DFT results

monoclinic HfO2 (#14), Li at an interstitial site, direction-averaged, q = +1, n_def = 1e20 cm⁻³, carrier-phonon scattering not included / r²SCAN + T-matrix and Boltzmann transport (remark: this method missed its lab check on dopants that give free carriers; the defect's scattering is probably a little low; the host's anharmonic force constants fit less well than usual) / κ_ph at 300 K for a 20 nm phonon-boundary scattering length 5.00 W m-1 K-1 / κ_ph at 300 K for a 100 nm phonon-boundary scattering length 7.68 W m-1 K-1 / κ_ph at 300 K for a 1000 nm phonon-boundary scattering length 10.7 W m-1 K-1
wurtzite AlN with In on 8.33% of the cation sites, (0001) film at +1% biaxial strain, one quasi-random Al44In4N48 cell, uniform polarization reversal through the layered hexagonal structure / r²SCAN (remark: not checked against measurements) / transition-state energy for polarization switching, relative to the initial polar state 402.6 meV per formula unit / energy of the switched state referenced to the as-built state, dopants staying on the same sites 0.1 meV per formula unit / P_s = ΔP/2 along the c axis 127.7 μC/cm²
the gas-phase dissociative electron attachment e⁻ + InMe2(NC4H8) → InMe2⁻ + NC4H8, ligand: pyrrolidino / B2GP-PLYP-D3(BJ)//ωB97X-D3(BJ) (remark: not checked against measurements) / thermochemical threshold E_th(0 K) 1.47 eV
Mo(100) slab with a single Cu-for-Mo substitution at 1.4 Å depth / rev-vdW-DF2 (remark: this method missed its lab check on pure metals) / substitution energy of Cu for Mo relative to bulk Cu and bulk Mo 1.28 eV / segregation energy ΔE_seg referenced to a like site 4.6 Å beneath the surface (negative values favour this site) -0.01 eV
InGaZnO4 in the amorphous phase, O atom (bonded to 2 In, 1 Ga and 1 Zn; 2.80 Å from the defect) at interstitial H (charge -1; as a hydroxyl; nearest metals Ga at 2.5 Å, Ga at 2.7 Å, In at 2.7 Å, Zn at 2.7 Å and Ga at 2.8 Å) / HSE06 on r²SCAN geometries (remark: such values missed their lab check; a learned potential made the glass; it may ionize in a larger cell; metals trap two of the electrons, and in HSE06 such forms are almost never as stable as charge +1; includes a lasting rearrangement of the glass) / C_Q(¹⁷O) -2.05 MHz
single W adatom on suspended graphene containing a H-passivated divacancy, one H on each of its 4 edge atoms, activated state for permeation through the membrane / r²SCAN+rVV10 / energy required to deform the sheet 1.54 eV
product complex of the gas-phase silylation Cu(P(CH3)3)(acac) + SiH4 → Cu(P(CH3)3)(SiH3) + Hacac, singlet; Hacac: acetylacetone (enol), acac: acetylacetonate / r²SCAN-D4//ωB97X-D3(BJ) (remark: not checked against measurements) / H − H(separated reactants) at 298 K 53.0 kJ/mol
Cl substituting for Si at the coincidence interface of tetragonal WSi2(110) with Ta-terminated WC-type TaN(0001), one solute atom per 0.71 nm², matched at 4:9 surface cells, rotated by 0.2°, TaN strained by 3.1% and 2.3% / r²SCAN (remark: this method missed its lab check; an idealized interface, with no sites tried inside the TaN; the host has moments that may be an artifact; the conductor would break within itself first) / free-surface minus interface segregation energy per solute atom (Rice-Wang, negative = embrittling), with the solute on the WSi2 fracture surface -3.89 eV / solute effect on work of separation, ΔW_sep per unit area, solute on the WSi2 cleavage surface -0.88 J m-2
reaction CH3NCH2* → CH3NCH* + H* on Ru/Si-terminated CsCl-type RuSi(110) / rev-vdW-DF2 (remark: not checked against measurements) / reaction energy E_rxn, non-interacting separate adsorbates 0.08 eV
wurtzite Al0.67Sc0.33N co-doped with Zn on 2.08% of cation sites and O on 2.08% of anion sites, fully relaxed, single Al31Sc16ZnN47O SQS, single domain / DFT-LDA (remark: the same calculation in r2SCAN+rVV10 missed its lab check) / d33 41.4 pm/V / d31 -14.3 pm/V / d15 -2.7 pm/V / clamped-film piezoelectric coefficient d33,f along c 18.27 pm/V
dissociative electron ionisation of an isolated GeCl3(OCH2CF3) molecule giving neutral GeCl2(OCH2CF3), Cl⁺ and 2 outgoing electrons / B2GP-PLYP-D3(BJ)//ωB97X-D3(BJ) (remark: not checked against measurements) / thermochemical threshold E_th(0 K) 16.68 eV
tetragonal (P42/nmc) phase of ZrO2 with cation-site Ga on 3.12% of cation sites and anion-site F on 1.56% of anion sites, cell and ions relaxed to zero stress, single Zr31GaO63F SQS cell / r²SCAN+rVV10 / ECN(F) 3.2 / mean bond distance of F to its bonded neighbours 2.273 Å
Cu (#225), N–vacancy complex, N coordination: 5 Cu, incl. E_f(vacancy), N source: N2 gas / r²SCAN (remark: not checked against measurements) / dissolution energy neglecting zero-point vibrations 2.76 eV / solution energy E_sol including zero-point energy 2.77 eV
adsorbate-free Ir (111) facet, surface Ir atom (bonded to 9 Ir, and to C of the adsorbate; 0.2 Å above the adsorbate-free surface's top heavy atom) beside reacted COS (split into CO (on Ir) and S (on Ir)), surface coverage 0.98 nm⁻² / RPBE ΔSCF on r²SCAN+rVV10 geometries (remark: its lab check passed, but had no case like this; other products may be lower) / E_B(Ir 4f7/2) (E_F = 0, calibrated to one experimental line) 61.02 eV / Ir 4f7/2 CLS relative to the substrate component 0.21 eV
gas-phase fragmentation of the CHBrI2⁻ anion to H⁻ and neutral CBrI2 / ωB97M-V//ωB97X-D3(BJ) (remark: not checked against measurements) / energy change on dissociation at 0 K 4.58 eV
Ti(HCl)CpNCl adsorbed on N/Ti-terminated TiN(100) / rev-vdW-DF2 (remark: some starts fell apart, so it may be short-lived) / shortest adsorbate-surface Ti-Ti bond length 3.22 Å / shortest Cl–Ti bond length between adsorbate and surface 2.68 Å / shortest N–Ti bond length between adsorbate and surface 1.85 Å / length of the longest Ti-C bond within the adsorbed species 2.47 Å / longest C–C bond in the adsorbed species 1.43 Å / length of the longest Ti-Cl bond within the adsorbed species 2.66 Å
diamond cubic Si, substitutional Zn atom paired with O at an interstitial site, charge 0, C2v symmetry, atom: the defect's O, with 2 Si and 1 Zn as neighbours / r²SCAN / Einstein wavenumber ν̃_E in the stiffest direction with the remaining atoms held fixed 676 cm⁻¹ / ν̃_E (intermediate-stiffness axis, all other atoms fixed) 390 cm⁻¹ / ν̃_E (softest axis, all other atoms fixed) 223 cm⁻¹
CCHO/Ru(10-15) / RPBE//rev-vdW-DF2 (remark: the same calculation in rev-vdW-DF2 missed its lab check) / formation energy w.r.t. CH4(g) + H2O(g) + H2(g) 2.50 eV
SiO2 glass, reaction Si-O + H2S → Si-SH + H-O of one molecule with one Si-O bond, at the bond giving the lowest saddle point located / PBE0-D3(BJ) on r²SCAN+rVV10 geometries (remark: barely checked against measurements; a learned potential made the glass; probably about 0.2 eV too low, to judge by coupled cluster on molecules) / reaction barrier measured from the molecule's most stable state beside the bond 1.38 eV
amorphous Al2O3 between W(110) electrodes with 6.2 more O per nm², W atom (bonded to 2 O at 2.15 to 2.18 Å and 9 W at 2.63 to 3.14 Å; in the electrode's outer plane) in a stack / PBEsol ΔSCF on r²SCAN geometries (remark: atoms' shifts narrowly missed their lab check; one small model of the interface; the stack has a lower, rebuilt form) / E_B(W 4f7/2) relative to E_F, calibrated to one measured peak 31.29 eV / W 4f binding energy shift relative to the average peak position in the electrode interior 0.13 eV / W 4f BE shift due to initial-state effects, relative to the average BE inside the electrode 0.21 eV / W 4f ΔBE (screening contribution, vs. electrode-interior average) -0.08 eV
Ce-substituted rutile TiO2 (3 Ce_Ti per 8-f.u. cell), single quasirandom supercell with C2 symmetry at zero stress / r²SCAN+rVV10 (remark: not checked against measurements) / effective co-ordination number of cerium 5.9 / largest Ce displacement magnitude u_max from ideal positions 0.30 Å / largest O displacement magnitude u_max from ideal positions 0.40 Å
β-Ga2O3 (#12), Hg incorporated on the Ga sublattice, gallium site having 6 oxygen neighbours, mean distance 2.00 Å, excess of spin-up over spin-down worth 2 μB at charge +1 and 1 μB at charge 0 / HSE (remark: such barriers missed their lab check, and real ones can be far lower) / Marcus barrier height for electron trapping at the defect with charge +1 1.53 eV
a (100) superlattice of rutile TiO2 and SnO2, 3 and 1 cation planes in turn, stress-free / r²SCAN+rVV10 (remark: not checked against measurements) / energy with respect to 0.75 rutile TiO2 + 0.25 rutile SnO2 47.7 meV per formula unit
gaseous MoO2, name: molybdenum dioxide / ωB97M-V//ωB97X-D3(BJ) / ground-state multiplicity 3
amorphous In-Zn oxide (In:Zn = 1:1), O atom (bonded to 1 In and 3 Zn at 1.95 to 2.14 Å), defect-free, quenched sample 2 / r²SCAN with semicore states (remark: such values missed their lab check; a learned potential made the glass) / C_Q(¹⁷O) -1.75 MHz
gas-phase reaction Ti(iBu)4 → Ti(iBu)3 + iBu / ωB97M-V//PBE0-D3(BJ) / bond dissociation enthalpy, ΔH_298 248.5 kJ/mol / reaction Gibbs free energy at 298 K and 1 bar 186 kJ/mol / reaction Gibbs free energy at 500 K and 1 bar 141 kJ/mol / reaction Gibbs free energy at 700 K and 1 bar 96 kJ/mol
bare a-Al2O3, surface Al atom (bonded to 4 O, and to O of the adsorbate; 2.4 Å below the adsorbate-free surface's top heavy atom) beside intact adsorbed H2O, surface coverage 0.90 nm⁻² / r²SCAN on r²SCAN+rVV10 geometries (remark: one small patch, and a learned potential made the glass; at best metastable, as a reacted form is lower) / atoms-in-molecules (AIM) charge on Al in the ground state 2.51 e / Q_Bader of Al (final state, incl. core-hole charge) 2.96 e
cubic (zinc blende) Al0.75Sc0.25N with 12.5 cation% substitutional Mg and compensating N vacancies (4.17% of N sites), cell and ions relaxed to zero stress, single Al30Sc12Mg6N46 SQS cell / DFT-LDA (remark: not checked against measurements) / a lattice parameter 4.511 Å
anatase TiO2 with 1 Bi for Ti and 1 Ta for Ti in 8 formula units, lowest arrangement found, stress-free, space group P1, the ideal anatase cell's axes a ≤ b / r²SCAN+rVV10 (remark: not checked against measurements) / unit cell parameter a 3.779 Å / unit-cell edge length b 3.835 Å / lattice parameter c 10.325 Å / V/Z 37.40 Å^3 / greatest deviation of any interaxial angle from 90° 0.4 °
wurtzite Ga0.75Sc0.25N alloyed with Al at 16.7% of the cation sites, stress-free, one Ga28Sc12Al8N48 SQS, most favourable unconstrained ferroelectric reversal path identified in a cell of 48 f.u. / DFT-LDA (remark: not checked against measurements) / transition-state energy for polarization switching, relative to the initial polar state 88.8 meV per formula unit
the reaction MoBr* → Mo* + Br* on Si-terminated Mo5Si3(110) / harmonic transition-state theory on RPBE//rev-vdW-DF2 (remark: the barrier may be too low, as DFT didn't follow the whole path) / base-10 logarithm of the forward reaction rate constant in s⁻¹ at 200 °C 0.7 / base-10 logarithm of the forward reaction rate constant in s⁻¹ at 300 °C 2.9 / base-10 logarithm of the forward reaction rate constant in s⁻¹ at 400 °C 4.3 / log10(k_rev/s⁻¹) at 300 °C, per site at unit coverages 6.6
reaction CH* → C* + H* on Si-terminated C54-TiSi2(111) / harmonic transition-state theory on rev-vdW-DF2 (remark: this method missed its lab check on barriers) / base-10 logarithm of the forward reaction rate constant in s⁻¹ at 200 °C 2.6 / base-10 logarithm of the forward reaction rate constant in s⁻¹ at 300 °C 4.5 / base-10 logarithm of the forward reaction rate constant in s⁻¹ at 400 °C 5.8